Computed values

clean Si(001)-(2×1) surface, band of the symmetric Si-Cl stretch of Cl bonded to Si (one mode per cell) at the reacting site after the step SiH2Cl2(g) → SiHCl2* + H* (at the two atoms of one dimer (bare Ge and bare Ge)), 2.4 nm² surface cell | r2SCAN+rVV10 (remark: the product may have lower forms) | d$_{avg}$ of the bonds involved in the stretching mode 2.049 angstrom | Cartesian interatomic force constant along the bond 14.9 eV/Å² | participation of the named motion in the band 73 %
amorphous SiO$_2$ with surface trimethylsilyloxy (2.1 nm⁻²) and OH (2.1 nm⁻²) species, band of the O-H stretch of weakly hydrogen-bonded OH bonded to Si (2 modes per cell), 1.5 nm² surface cell | r2SCAN+rVV10 (remark: one small patch, and a learned potential made the glass) | d$_{avg}$ of the bonds involved in the stretching mode 0.966 angstrom | Cartesian interatomic force constant along the bond 47.7 eV/Å² | d(H···O) 2.25 angstrom
β-Si$_3$N$_4$(0001) surface terminated with 6.0 NH$_2$ and 6.0 NH per nm², band of the antisymmetric N-H stretch of weakly hydrogen-bonded NH2 bonded to Si (one mode per cell) at the reacting site after the step N-H* + SiMe3Cl → N-SiMe2Cl* + CH4, 1.5 nm² surface cell | r2SCAN+rVV10 (remark: the product may have lower forms) | d$_{avg}$ of the bonds involved in the stretching mode 1.012 angstrom | Cartesian interatomic force constant along the bond 41.4 eV/Å² | hydrogen-bond length from H to Cl or N 2.34 Å
Ge(100)-(2×1), with one H on each dimer atom, band of the Ge-H stretch of GeH bonded to three Ge (one mode per cell) at the reacting site after the step Ge-H* + HfCl4 → Ge-HfCl3* + HCl, 1.3 nm² cell | PBEsol (remark: the product may have lower forms) | d$_{avg}$ of the bonds involved in the stretching mode 1.554 angstrom
hydroxylated monoclinic HfO2(-111), with 2.3 terminal OH and 2.3 bridging OH per nm², band of the O-H stretch of hydrogen-bonded OH bonded to two Hf and Mo (one mode per cell) at the reacting site after the step Mo(CO)6 → Mo(CO)5* + CO, 1.3 nm² cell | r2SCAN+rVV10 (remark: the product may have lower forms) | d$_{avg}$ of the bonds involved in the stretching mode 1.021 angstrom | Cartesian interatomic force constant along the bond 26.2 eV/Å² | d(H···O) 1.59 angstrom
hydroxylated α-Al$_2$O$_3$(0001) slab bearing 15.3 bridging OH per square nanometer of surface, band of the Si-H stretch of SiH2 bonded to Cl and O (2 modes per cell) at the reacting site after the step O-H* + SiH2Cl2 → O-SiH2Cl* + HCl, 1.4 nm² surface cell | rev-vdW-DF2 (remark: the product may have lower forms) | d$_{avg}$ of the bonds involved in the stretching mode 1.489 angstrom